DFT results

Q: What does r2SCAN+rVV10 give for Nb2Se(001) on an YB6(110) substrate?
A: The work of separation W_sep is 1.56 J m-2, the closest atomic contact across the interface is 2.10 Å and the contact potential difference Φ(Nb2Se) − Φ(YB6) is -1.89 eV.

Q: What does r2SCAN+rVV10 give for PdSb2(100) on a WC(10-10) substrate?
A: The work of separation W_sep is 1.91 J m-2, the closest atomic contact across the interface is 2.14 Å and the contact potential difference Φ(PdSb2) − Φ(WC) is -0.77 eV.

Task: estimate the r2SCAN+rVV10 result for AlB2(0001) on a Cu3VSe4(110) substrate (remark: this method failed a lab check: work of separation).
Answer: work of separation W_sep 0.75 J m-2

Q: What does r2SCAN+rVV10 give for ZnTe(110) on an AlInAs2(100) [zincblende (110)] substrate?
A: The ideal work of separation is 1.33 J m-2, the minimum atom–atom separation across the interface is 2.40 Å and the dipole at the interface is -0.14 eV.

Q: What does r2SCAN+rVV10 give for AlN(10-10) on a ZnWO4(010) substrate?
A: The work of separation W_sep is 2.12 J m-2, the closest atomic contact across the interface is 1.83 Å and the interfacial dipole energy is 0.47 eV.

Task: estimate the r2SCAN+rVV10 result for PrMg(111) on a NbSb2(10-1) substrate.
Answer: work of separation W_sep 2.35 J m-2, closest atomic contact across the interface 2.94 Å and contact potential difference Φ(PrMg) − Φ(NbSb2) -2.37 eV

Task: estimate the r2SCAN+rVV10 result for Bi2Se3(0001) on a BaGeO3(001) substrate.
Answer: work of separation W_sep 0.28 J m-2, closest atomic contact across the interface 2.95 Å and interfacial dipole energy 0.40 eV

Task: estimate the r2SCAN+rVV10 result for the Pt(001)/Ta2O5(110) interface (remark: this method failed a lab check: a work of adhesion's change between two substrates).
Answer: work of separation W_sep 1.18 J m-2, adhesion work (no more than twice the surface energy of the metal) 1.18 J m-2 and equilibrium contact angle 122 deg